Calculated properties

Task: estimate the transition-state theory on optB88-vdW//r2SCAN+rVV10 result for the reaction [C2H3O2]* + Zr(NMe2)4 → NMe2* + [C2H3O2]Zr(NMe2)3 (Zr(NMe2)4 = tetrakis(dimethylamido)zirconium) at a full inhibitor layer of acetic acid (bound by AcOH + OH* → C2H3O2* + H2O; 3.4 per nm²), less one molecule per cell, on amorphous SiO2 with 4.1 OH per nm² (1.45 nm² cell, gas at 10 Pa) (remark: not checked against measurements; an unconfirmed saddle; one patch of a glass that a learned potential made; the slab has a lower form; with estimated vibrations).
Answer: log10 of net reaction events per site per second at 150 °C, disregarding competing reactions 4.0, log10 of net reaction events per site per second at 250 °C, disregarding competing reactions 2.7 and log10 of net reaction events per site per second at 350 °C, disregarding competing reactions 1.4

Q: What does transition-state theory on r2SCAN+rVV10 give for the reaction [CH3O3S]* + MoCl5 → Cl* + [CH3O3S]MoCl4 at a full inhibitor layer of methanesulfonic acid (bound by MeSO3H + NH2* → CH3SO3* + NH3; 3.4 per nm²), less one molecule per cell, on amorphous Si$_{3}$N$_{4}$ with surface densities of 4.3 NH$_{2}$ and 4.3 NH per nm² (10 Pa gas pressure, 1.16 nm² cell) (remark: not checked against measurements; from a constrained structure, not a true saddle; its edge-sharing tetrahedra may be unusually reactive; one patch of a glass that a learned potential made; the slab has a lower form; with estimated vibrations)?
A: The log10 of net reaction events per site per second at 250 °C, disregarding competing reactions is -21.6, the log10 of net reaction events per site per second at 400 °C, disregarding competing reactions is -17.2 and the log10 of net reaction events per site per second at 550 °C, disregarding competing reactions is -14.4.

Q: What does transition-state theory on optB88-vdW//r2SCAN+rVV10 give for the reaction [S]* + Hf(OiPr)4 → OiPr* + [S]Hf(OiPr)3* (Hf(OiPr)4 = tetraisopropoxohafnium) at a full inhibitor layer of butanethiol (bound by BuSH → C4H9* + S* + ½ H2; 2.7 per nm²) on W (110), bare (10 Pa gas pressure, 1.48 nm² cell) (remark: not checked against measurements; an unconfirmed saddle; its electronic state is in doubt; the product can fall back, so it assumes a further step that takes 1 s; with estimated vibrations)?
A: The log10 of net reaction events per site per second at 150 °C, disregarding competing reactions is -12.2, the log10 of net reaction events per site per second at 250 °C, disregarding competing reactions is -13.5 and the log10 of net reaction events per site per second at 350 °C, disregarding competing reactions is -14.3.

Q: What does transition-state theory on optB88-vdW//r2SCAN+rVV10 give for the reaction Hf(NMe2)4 → C8H23HfN4* + H* (by C-H scission; Hf(NMe2)4 = tetrakis(dimethylamido)hafnium) at a full inhibitor layer of hexanethiol (bound by HexSH → C6H13S* + ½ H2; 5.7 per nm²) on Ru (0001), bare (10 Pa gas pressure, 1.57 nm² cell) (remark: not checked against measurements; from a constrained structure, not a true saddle; the final products' energy is unknown; with estimated vibrations)?
A: The log10 of net reaction events per site per second at 150 °C, disregarding competing reactions is -89.6, the log10 of net reaction events per site per second at 250 °C, disregarding competing reactions is -73.7 and the log10 of net reaction events per site per second at 350 °C, disregarding competing reactions is -62.9.